CsCl-type YRh, (110) slab, film thickness 4.8 Å
functional: PBEsol
work function φ: 3.39 eV

Cd2Zn8TeS5Se4 (Pm)
functional: PET-OMat-S (machine-learned potential)
polycrystalline transverse sound velocity: 2.289 km/s
θ_D from elastic constants: 265.6 K